When an extra beryllium atom in fluorosilicate glass (SiOF) with F content of 7% (defect charge +1, EF at mid-gap, mean over cells (lowest-energy site in each)) is calculated with DD-PBE0 on r2SCAN geometries (remark: not checked against measurements; the glass is a bond-switching model), the E_sol vs. isolated Be atom is -2.32 eV.